Crystal & Symmetry & System & Functional & Remark & Result \\
\hline
amorphous WO$_3$ with an OH density of 4.1 nm⁻², as a model of native W oxide & - & trichloro(cyclopentadienyl)hafnium adsorbed, in-plane cell area 1.46 nm² & transition-state theory on HSE06-D3(BJ)//r2SCAN+rVV10 & not checked against measurements; one patch of a glass that a learned potential made & activation energy for molecular desorption from the Arrhenius equation at 250 °C 1.23 eV; log10 of the rate coefficient for molecular desorption in s⁻¹ at 150 °C 3.5; log10 of the rate coefficient for molecular desorption in s⁻¹ at 250 °C 6.3; log10 of the rate coefficient for molecular desorption in s⁻¹ at 350 °C 8.2; log10 of the rate coefficient for molecular desorption in s⁻¹ at 450 °C 9.5 \\
the reaction HCN* → CH* + N* on Si/Ti-terminated C54-TiSi2(131) (axes a < b < c) & - & - & r2SCAN+rVV10//rev-vdW-DF2 & the same calculation in rev-vdW-DF2 missed its lab check; the surface itself rearranges & activation barrier relative to the adsorbed reactant 0.55 eV \\
CoSi & P2$_1$3 & complex of one Co atom on an Si site and one Si vacancy & RPBE & the same calculation in r2SCAN missed its lab check on diffusion in compounds; uses lower magnetic states in which it wasn't relaxed & effective energy of formation of the defect at 300 °C, stoichiometric crystal 2.56 eV \\
gaseous GaC9H14NO, the monomer of Ga2(C7H8NO)2(Me)4 (C7H8NO has SMILES CC([O-])c1ccccn1) & - & from the crystal with space group P2/c, 2 formula units per primitive cell & rev-vdW-DF2 & - & μ 5.75 D \\
Ru$_2$Si$_2$Y & I4/mmm & - & LAK & not checked against measurements & spin-summed Fermi surface area 23.3 Å⁻²; average carrier speed at the Fermi level 6.00 ×10⁵ m/s; g(E$_F$), electronic density of states per atom at the Fermi level 0.420 states/(eV atom) \\
SZn & F$\bar{4}$3m & intrinsic stacking fault (ISF) on (111), biaxially stretched by 2% in the plane & DFT-r2SCAN & not checked against measurements & fault energy per unit area 16.0 mJ/m² \\
gas-phase dissociative electron attachment e⁻ + LaCl3(OMe2) → LaCl3⁻ + Me2O & - & - & r2SCAN-D4//ωB97X-D3(BJ) & not checked against measurements & thermodynamic threshold energy at 0 K -0.34 eV \\
clean NiSi(010) slab (Miller indices referred to the Pnma cell with b shortest) & - & Cl atom (bonded to Ta; Cl-Ta 2.27 Å) of intact adsorbed TaCl5, areal coverage of 0.89 per square nanometer & PBEsol ΔSCF on r2SCAN+rVV10 geometries & its lab check passed, but had no case like this; the thin slab distorts; the surface is metastable, as it has a lower form; at best metastable, as a reacted form is lower & BE(Cl 2p3/2) relative to the Fermi edge with single-line experimental calibration 198.95 eV \\
InGaZnO$_4$ with an amorphous structure & - & O atom (bonded to 2 In, 1 Ga and 1 Zn; 3.16 Å from the defect) at an O vacancy (charge +2; the missing O was bonded to 2 In, 1 Ga and 1 Zn; nearest metals Ga at 2.1 Å, In at 2.4 Å, Zn at 2.6 Å, In at 2.8 Å and Zn at 3.2 Å) & DFT-r2SCAN & not checked against measurements; a learned potential made the glass; includes a lasting rearrangement of the glass; without the cell's charged background, about 0.2 eV higher per unit of positive charge; with the core hole its sign may differ & O 1s binding energy shift without final-state effects, relative to the O average in the defect-free film 0.50 eV; O 1s binding energy shift without final-state effects, relative to the same atom in the absence of the defect 0.15 eV \\
isolated slab with 6 metal-atom layers built from bulk ferroelectric Pca21 Hf$_{0.5}$Zr$_{0.5}$O$_2$ in the (100) orientation & - & polar along c, Hf and Zr ordered in alternate layers, after adsorption of 4 H$_2$O on each face of the 26 Å² cell & HSE06 on r2SCAN+rVV10 geometries & not checked against measurements; some molecules are loosely bound and turn easily; sensitive to the arrangement of H; the k-mesh can miss a band edge & ionization potential (IP) on the positive-polarization side 6.38 eV; ionization potential of the negatively polarized surface 6.66 eV; EA of the positively polarized surface 0.97 eV; electron affinity (EA) on the face with negative polarisation charge 1.25 eV; calculated energy band gap (counting any surface states) 5.4 eV \\
a-GaZnO (Ga:Zn = 5:1) & - & Ga atom (neighbours O at 1.82, 1.85, 1.93 and 2.12 Å; nearest metal Ga at 2.78 Å; 1.74 Å from the defect) with the most spin in its sphere at an O vacancy (charge +1; the missing O was bonded to 2 Ga and 1 Zn; nearest metals Ga at 1.6 Å, Ga at 1.7 Å, Zn at 2.2 Å, Ga at 2.9 Å and Ga at 3.2 Å) & LAK on r2SCAN geometries & not checked against measurements; a learned potential made the glass; the isotropic part lacks core polarization; this form is never the stable one in HSE06 & isotropic hyperfine coupling a$_{iso}$ of gallium-69 1249 MHz; smallest-magnitude principal value of the ⁶⁹Ga hyperfine tensor 1202 MHz; principal ⁶⁹Ga HFCC (middle in magnitude) 1206 MHz; largest-magnitude principal value of the ⁶⁹Ga hyperfine tensor 1339 MHz \\
amorphous-phase Al$_2$O$_3$, θ(F) = 7.2 nm⁻² & - & ligand transfer F* + SiHCl(CH3)2 → H* + SiFCl(CH3)2, which hands H to a top Al atom (originally bonded to 2 O and 2 F), 1.11 nm² slab cell & r2SCAN+rVV10 & one patch of a glass that a learned potential made; the surface is metastable, as it has a lower form & zero-point correction to the activation barrier from the adsorbed state -0.02 eV; ZPE(TS) − ZPE(separated reactants) 0.04 eV; zero-point correction to the adsorption energy before reaction 0.06 eV; zero-point correction to ΔE$_r$, non-interacting reactants to non-interacting products -0.02 eV \\
rutile O$_2$Ti & - & substitutional magnesium on the titanium site (Mg$_\text{Ti}$), charge -1, spin 1/2, about Cs symmetry, nucleus: Mg with 6 O at 2.03 to 2.08 Å, part of the defect, 2.08 Å from the atom with the most spin & r2SCAN on HSE06 geometries & this charge is never the stable one; the isotropic part lacks core polarization & ²⁵Mg isotropic hyperfine coupling constant 2.17 MHz; anisotropic ²⁵Mg hyperfine coupling constant b (A∥ = a + 2b) -0.22 MHz \\
shorted thin-film capacitor of wurtzite-structured Al$_{0.67}$Sc$_{0.33}$N(0001) with Ti-terminated TiN(111) as top and bottom electrodes & - & 8 cation planes thick, ordered alloy with zigzag chains of the rarer cation, at +1% biaxial strain, rock-salt TiN strained to fit the film, abrupt single-domain model & r2SCAN+rVV10 & not checked against measurements & out-of-plane electric field E$_{film}$ (negative if opposed to the polarization P) 6.0 MV/cm \\
NH$_2$NH adsorbed on the Ru(0001) surface with 1.9 preadsorbed Cp ligands per nm² & - & slab cell with a surface area of 1.59 nm² & optB88-vdW//rev-vdW-DF2 & the same calculation in rev-vdW-DF2 missed its lab check on clean surfaces & formation energy w.r.t. NH$_3$(g) + H$_2$(g) 0.41 eV \\
polar orthorhombic (Pca21) ZrO$_2$ with Gd on 6.25% of the cation sites and compensating vacancies on 1.56% of the O sites & - & ε = +1% (biaxial), (001) film, Zr$_{30}$Gd$_2$O$_{63}$ SQS supercell, uniform P reversal, oxygen moving across the cation planes via a Pbcm structure & r2SCAN+rVV10 & this method missed its lab check; real films switch at far lower fields & homogeneous-switching coercive field from the path's steepest slope, forward 15.3 MV/cm; intrinsic E$_c$ from the steepest slope of the path (backward) 13.9 MV/cm \\
Pca2_1 Hf$_{0.5}$Zr$_{0.5}$O$_2$:(Al,Y) with 6.25% Al and 6.25% Y on the cation sublattice and 3.12% charge-compensating V_O on the O sublattice & - & fully relaxed Hf$_{14}$Zr$_{14}$Al$_2$Y$_2$O$_{62}$ supercell, one special quasi-random structure & DFT-HSE06 & not checked against measurements & mean high-frequency relative permittivity 4.40 \\
Mg at the Σ13 (431)[-111] symmetric tilt grain boundary in bcc Mo & - & substituting for Mo 2.9 Å from the boundary plane, one solute atom per 1.01 nm² & DFT-r2SCAN & this method missed its lab check & segregation energy relative to a substitutional site in bulk Mo (negative = favorable segregation) 0.06 eV \\
(01$\bar{1}$2) facet of InF$_3$ & - & reaction In* + 3 F* + Hhfac(g) → In vacancy + InF2(hfac)(g) + HF(g) at a top In atom (originally bonded to 6 F), 1.17 nm² slab cell & r2SCAN+rVV10 & this method missed its lab check on which materials etch & energy change of the overall reaction per etched atom 4.26 eV \\
the gas-phase dissociative electron attachment e⁻ + CFBr → CF⁻ + Br & - & - & CCSD(T)//ωB97X-D3(BJ) & not checked against measurements & thermodynamic threshold energy at 0 K 2.23 eV \\
an adatom of Ag on free-standing monolayer 2H-MoSe2 & - & - & r2SCAN+rVV10 & such values missed their lab check & transition level ε(+/0) measured from the VBM 0.71 eV; transition level ε(+/0) measured down from the CBM 0.86 eV; ε(+1/0) − E$_{vac}$ -4.87 eV; transition level ε(0/-) measured from the VBM 1.79 eV; transition level ε(0/-) measured down from the CBM -0.22 eV; ε(0/-1) − E$_{vac}$ -3.79 eV \\
α-cristobalite SiO2(101) with 4.9 Si-H per nm² & - & etch step (*O)3SiH + HF(g) + H2O(g) → (*O)3SiF + H2(g) + H2O(g) (HF replacing H, with H2O as the proton's relay), A$_{cell}$ = 1.63 nm² & rev-vdW-DF2//r2SCAN+rVV10 & r2SCAN+rVV10 missed its lab check on barriers & ΔE‡ relative to the adsorbed reactants 1.19 eV; transition state energy E$_{TS}$ referenced to the free reactants 0.44 eV; reverse barrier from the adsorbed products 2.03 eV \\
a-GaZnO (Ga:Zn = 2:1) & - & Ga atom (bonded to 4 O; 3.99 Å from the defect) at interstitial H (charge -1; as H on metal; nearest metals Ga at 1.6 Å, Ga at 1.9 Å, Ga at 2.6 Å, Zn at 2.7 Å and Zn at 3.2 Å) & LAK on r2SCAN geometries & such values missed their lab check; a learned potential made the glass; usually not the lowest form at this charge & ⁷¹Ga C_Q -13.9 MHz \\
OH adsorbed on Si-terminated tetragonal WSi$_2$(112) & - & slab cell with a surface area of 1.24 nm² & rev-vdW-DF2 & not checked against measurements & ΔE$_f$ per adsorbate at 0.8 nm^-2 vs. H$_2$O(g) and H$_2$(g), mean -1.39 eV; ΔE$_f$ per adsorbate at 2.4 nm^-2 vs. H$_2$O(g) and H$_2$(g), mean -1.38 eV; ΔE$_f$ per adsorbate at 4.8 nm^-2 vs. H$_2$O(g) and H$_2$(g), mean -1.35 eV \\